formula; case; theory; remark; onset of the O K-edge absorption (where the cross-section reaches 0.25 Mb) [eV]; centroid of the O K-edge absorption (over 528 to 548 eV) [eV]; peak energy of the O K-edge absorption (1st of 3 peaks) [eV]; peak energy of the O K-edge absorption (2nd of 3 peaks) [eV]; peak energy of the O K-edge absorption (3rd of 3 peaks) [eV]
low-density non-crystalline InGaZnO4 (mass density 4.75 g/cm³); O atom (neighbours Ga at 1.84 Å (which has 4 O), Zn at 1.91 Å (4 O), In at 2.00 Å (5 O)), pristine, quenched model 7, 1 eV broadening, energies calibrated against the measured ZnO peak; r²SCAN with a full core hole; "such values missed their lab check; a learned potential made the glass"; 531.83; 538.62; 535.1; 536.8; 538.4